Calculated properties

* In2MgRh3 (space group #164), (10-10) face, 7.7 Å film: HISS computed band gap 0.0 eV
* Ge2Mn3SiZr3 (space group #189), (10-10) face, 11.3 Å film: MACE-MPA-0 (machine-learned potential) surface energy 1.9 J/m²
* Mo3Nb2Ti (space group #35), neutral Nb vacancy defect (next to 10 Nb and 4 Ti), 24-atom cell, from the pure elements: r2SCAN formation energy 2.8 eV
* Cs2LiIrBr6 (space group P-3m1), Te substituting for Br, 1 in 18: LDA net spin moment of the cell 1 μB, largest spin moment on one atom 0.260 μB
* Pd3Se (space group P1), neutral Pd vacancy (9-fold site), 32-atom cell, Se-rich: r2SCAN+rVV10 formation energy 0.5 eV
* Al2InP3 (space group #9): PET-OMAD-S (machine-learned potential) shear modulus (Hill average) 36.69 GPa, Young's modulus (Hill average) 94.88 GPa, Poisson's ratio (Hill average) 0.293, Vickers hardness (empirical estimate) 5.540 GPa, longitudinal speed of sound in a polycrystal 6.160 km/s, transverse speed of sound in a polycrystal 3.333 km/s
* SrMg2Ag, (001) film, about 13 Å thick, with Cd for the outermost Mg: PBEsol+D3(BJ) (remark: doubtful) density of states within about 0.2 eV of the Fermi level 0.537 states/eV per atom
* AgAlRuTi (space group #119): MVS density of states within about 0.4 eV of the Fermi level 0.739 states/eV per atom
* Ge5Si4Sn (space group #160), neutral Ge vacancy defect (site 2 of 5), 30-atom cell, from the pure elements: r2SCAN formation energy 3.0 eV
* Co3Ga2Ge2 (space group #71): r2SCAN density of states within about 0.2 eV of the Fermi level 0.476 states/eV per atom
* MgNY3 (space group #221), neutral O interstitial, 40-atom cell, from the pure elements: HSE06 (remark: doubtful: it includes the strain energy of another functional's geometry) formation energy -5.3 eV
* Cs2H6NaSc (space group #225), (110) face, 6.3 Å film: PBEsol surface energy 0.3 J/m²